Computed values

## Ge1 Mg2 Te4 (I$\bar{4}$2m, #121)
DFT-PBEsol results
remark: without LO-TO splitting
maximum zone-center phonon frequency (no LO-TO splitting): 247 cm-1

## Nb3Ir4Ge4 (Immm)
SevenNet-l3i5 (machine-learned potential) results
remark: without LO-TO splitting
maximum zone-center phonon frequency (no LO-TO splitting): 295 cm-1

## In1 P1 Sn1 (I4mm, #107)
PET-OMat-S (machine-learned potential) results
remark: without LO-TO splitting
maximum zone-center phonon frequency (no LO-TO splitting): 148 cm-1

## YbNiIn5 (P4/mmm)
MACE-MPA-0 (machine-learned potential) results
remark: without LO-TO splitting
maximum zone-center phonon frequency (no LO-TO splitting): 157 cm-1

## Eu3 Sn1 Te5 Zn1 (R3m, #160)
PET-OMat-S (machine-learned potential) results
remark: without LO-TO splitting
maximum zone-center phonon frequency (no LO-TO splitting): 124 cm-1

## UV2 (Fd-3m)
DFT (LDA) results
remark: without LO-TO splitting
maximum zone-center phonon frequency (no LO-TO splitting): 356 cm-1

## CsRbSnF6 (P312)
SevenNet-l3i5 (machine-learned potential) results
remark: without LO-TO splitting
maximum zone-center phonon frequency (no LO-TO splitting): 497 cm-1

## Ge2 Mn1 V1 Zr2 (P$\bar{4}$m2, #115)
DFT (r2SCAN) results
remark: doubtful; without LO-TO splitting
maximum zone-center phonon frequency (no LO-TO splitting): 293 cm-1

## Cd5 Hg2 Te7 (R3m, #160)
Stillinger-Weber (force field) results
remark: without LO-TO splitting
maximum zone-center phonon frequency (no LO-TO splitting): 203 cm-1

## Au1 Pt3 Si6 (R$\bar{3}$m, #166)
MACE-MPA-0 (machine-learned potential) results
remark: without LO-TO splitting
maximum zone-center phonon frequency (no LO-TO splitting): 306 cm-1

## TiMnAg6 (P4/mmm)
MACE-MPA-0 (machine-learned potential) results
remark: without LO-TO splitting
maximum zone-center phonon frequency (no LO-TO splitting): 167 cm-1

## Fe1 O6 Rb2 Se2 (R$\bar{3}$m, #166)
MACE-MPA-0 (machine-learned potential) results
remark: without LO-TO splitting
maximum zone-center phonon frequency (no LO-TO splitting): 751 cm-1

## Ga4Al4Sb5As3 (P3m1)
PET-OMat-S (machine-learned potential) results
remark: without LO-TO splitting
maximum zone-center phonon frequency (no LO-TO splitting): 339 cm-1

## H3 I1 Pb2 (P$\bar{3}$m1, #164)
PET-OMat-S (machine-learned potential) results
remark: without LO-TO splitting
maximum zone-center phonon frequency (no LO-TO splitting): 727 cm-1

## CoPt6Fe5 (Cmmm)
PET-OMat-S (machine-learned potential) results
remark: without LO-TO splitting
maximum zone-center phonon frequency (no LO-TO splitting): 251 cm-1

## C$_{10}$H$_{7}$As$_{3}$ (P$\bar{1}$, #2)
rVV10 results
remark: without LO-TO splitting
maximum zone-center phonon frequency (no LO-TO splitting): 3092 cm-1

## Pb5 Sn3 (P4/mmm, #123)
PET-OMat-S (machine-learned potential) results
remark: without LO-TO splitting
maximum zone-center phonon frequency (no LO-TO splitting): 94 cm-1

## Ru6 Ta1 Ti5 (Cmmm, #65)
PET-OMat-S (machine-learned potential) results
remark: without LO-TO splitting
maximum zone-center phonon frequency (no LO-TO splitting): 327 cm-1

## Cu5 Sn1 Zn4 (P4/mmm, #123)
PET-OMAD-S (machine-learned potential) results
remark: without LO-TO splitting
maximum zone-center phonon frequency (no LO-TO splitting): 199 cm-1

## Al1 Mo1 Nb2 (Fm$\bar{3}$m, #225)
PET-OMat-S (machine-learned potential) results
remark: without LO-TO splitting
maximum zone-center phonon frequency (no LO-TO splitting): 308 cm-1

## SnPtS4 (P3m1)
rev-vdW-DF2 results
remark: without LO-TO splitting
maximum zone-center phonon frequency (no LO-TO splitting): 342 cm-1

## Hf3Pt (Cmcm)
PET-OMat-S (machine-learned potential) results
remark: without LO-TO splitting
maximum zone-center phonon frequency (no LO-TO splitting): 157 cm-1

## CoPd3Ni3 (R3m)
SevenNet-0 (machine-learned potential) results
remark: without LO-TO splitting
maximum zone-center phonon frequency (no LO-TO splitting): 301 cm-1

## K1 O6 Zr3 (Cm, #8)
SevenNet-l3i5 (machine-learned potential) results
remark: without LO-TO splitting
maximum zone-center phonon frequency (no LO-TO splitting): 522 cm-1